Simulation summary

| compound | symmetry | case | theory | remark | result | experimental value |
|---|---|---|---|---|---|---|
| WSnS4 | Cm, #8 | two-dimensional (2D) nanosheet, 1-layer | LDA | doubtful: it includes the strain energy of another functional's geometry | E_form -0.39 eV per atom | - |
| Rb | I4/mmm | (001) surface, 10.7 Å film | r2SCAN+SOC | - | electron work function 2.11 eV | Rb (phase not stated): work function = 2.16 eV (polycrystal, averaged literature data) |
| LiO2 | Pbca | (001) surface, 3.7 Å film | HSE06 | - | calculated Eg^dir 2.479 eV | - |
| Ir2Ga | P2/m, #10 | neutral Ga vacancy (V_{Ga}), supercell size: 24 atoms | r2SCAN | - | mean outward displacement of first-shell atoms from the defect site -0.028 Å; greatest distance moved by any host atom 0.164 Å | - |
| CsB3H3 | Fm-3m, #225 | neutral Cs vacancy (V_{Cs}), 28-atom cell, chemical potentials of the pure elements | r2SCAN+D3(BJ) | doubtful: it includes the strain energy of another functional's geometry | formation energy 4.69 eV | - |
| La2Rh4Ga3Al | C222, #21 | Hg substitutional on Ga (Hg_{Ga}) (5-fold site), 1-in-9 replacement | r2SCAN | - | DOS within ~0.4 eV of EF 0.512 states/eV per atom | - |
| trigonal lutetium trihydride | - | neutral H vacancy (V_{H}) (next to 9 H and 3 Lu), supercell size: 24 atoms | PBEsol | doubtful | calculated largest energy gap near the Fermi level 0.593 eV | - |
| La3IrNi2Sn3 | P-62m | - | MACE-MPA-0 (machine-learned potential) | without LO-TO splitting | highest Γ-point phonon frequency 161 cm-1 | - |
| Zr2Pd3Te10 | P-1, #2 | neutral Te vacancy (V_{Te}) (site 5 of 5), supercell size: 30 atoms | rVV10 | doubtful: the average over energy may be far from the value at the Fermi level itself, and can even change the other way | DOS within ~0.4 eV of EF 0.476 states/eV per atom | - |
| Yb7Au3 | P63mc | Zr substituting for Yb (site 1 of 3), 1 in 28 | MACE-MPA-0 (machine-learned potential) | - | substitution energy E_sub 1.42 eV | - |
| RhBi2 | P-1 | neutral O interstitial, 24-atom cell | v2-sregTM | - | DOS within ~0.4 eV of EF 0.409 states/eV per atom | - |
| TaW2S4Se2 | Cm, #8 | two-dimensional (2D) nanosheet, 1-layer | SCAN+rVV10 | - | calculated energy gap 0.00 eV | - |
| Na5Co2S4Br | I4mm, #107 | neutral Co interstitial (Co_{i}), 36-atom cell, chemical potentials of the pure elements | HSE06 | doubtful: it includes the strain energy of another functional's geometry | formation energy 2.84 eV | - |
| MgTaPt2(110) slab | P4/mmm, #123 | slab thickness = 12.1 Å | rev-vdW-DF2 | - | DOS within ~0.2 eV of EF 0.609 states/eV per atom | - |
| MgVO2 | I4_1/amd, #141 | Ti substitutional on vanadium (Ti_{V}), 1-in-8 replacement | PBEsol | doubtful: the moment doesn't fit the electron count, so bands are partly filled on this k-mesh | total magnetic moment per cell 0.750 μB; highest spin moment of any atom 2.011 μB | - |
| InAuCuBi(11-20) slab | P3m1, #156 | slab thickness = 4.3 Å | MS-PBEl | - | electron work function 4.36 eV | - |
| MoPt2-type WPt2 | - | Ir substitutional on Pt (Ir_{Pt}), 1-in-18 replacement | HSE06 | - | substitution energy E_sub 0.10 eV | - |
| Ca3In12Sn | P4/mmm, #123 | Cd substitutional on In (Cd_{In}) (site 1 of 5), 1-in-24 replacement | PBEsol | - | DOS within ~0.4 eV of EF 0.472 states/eV per atom | - |
| Ga6Te2Se3S | Cm | sheet, 2 layers | HSE06+D3(BJ) | doubtful | valence band maximum below the vacuum level 5.95 eV | - |
| Na2PbI4 | Cmmm | - | PBEsol | - | mean electronic dielectric constant ε∞ 4.425; zero-frequency electronic refractive index (directional average) 2.103 | - |
| Na5Cl4Br | C2/m | (110) surface, 15.1 Å film | LDA | doubtful: it includes the strain energy of another functional's geometry | γ_surf 0.44 J m⁻² | - |
| Cd3ZnSe4 | P-43m, #215 | neutral Se vacancy (V_{Se}), 32-atom cell, chemical potentials of the pure elements | PBEsol | - | formation energy 2.51 eV | - |
| CoNi2Sb | P4/mmm, #123 | Pb substitutional on Sb (Pb_{Sb}), 1-in-8 replacement | HSE06 | - | substitution energy E_sub 1.42 eV | - |
| NpH3 (neptunium trihydride) | P-3m1, #164 | neutral H vacancy (V_{H}) (site 1 of 3), supercell size: 48 atoms | HSE06 | - | DOS within ~0.4 eV of EF 0.079 states/eV per atom; spin polarization ratio near the Fermi energy 59.14 %; total magnetic moment per cell 0.999 μB; highest spin moment of any atom 3.026 μB | - |
| TaRuCo | P63/mmc | - | r2SCAN | without LO-TO splitting | highest Γ-point phonon frequency 270 cm-1 | - |
| SrAgZn2In(100) slab | Imm2, #44 | slab thickness = 8.7 Å | PBEsol | - | γ_surf 0.84 J m⁻² | - |
| AgZn2GaO4 | I-42m | Co substituting for Ag, 1 in 4 | SCAN+rVV10 | doubtful: the moment doesn't fit the electron count, so bands are partly filled on this k-mesh | total magnetic moment per cell 2.941 μB; highest spin moment of any atom 2.641 μB | - |
| Fe12CoNi3 | Pm-3m, #221 | - | PBEsol | - | crystallographic density Dx 8.484 g/cm³; ⟨dNN⟩ 2.426 Å; unit-cell parameter a 5.616 Å; mean interatomic distance between cobalt and its 8 nearest neighbouring atoms 2.419 Å; mean interatomic distance between nickel and its 8 nearest neighbouring atoms 2.436 Å | - |
| fluorite-type uranium dinitride(111) slab | - | slab thickness = 12.1 Å | HSE06 | - | calculated energy gap 1.62 eV | - |
| CeFe2P2(100) slab | I4/mmm, #139 | slab thickness = 3.8 Å | r2SCAN | - | γ_surf 1.69 J m⁻² | - |
| ZrSi2 (zirconium disilicide) | C2/c, #15 | Au substitutional on Si (Au_{Si}) (next to 4 Si and 4 Zr), 1-in-20 replacement | rev-vdW-DF2 | - | DOS within ~0.4 eV of EF 0.249 states/eV per atom | - |
| Sr2Ca(110) slab | I4/mmm, #139 | slab thickness = 14.5 Å | HSE06 | - | calculated energy gap 0.00 eV | - |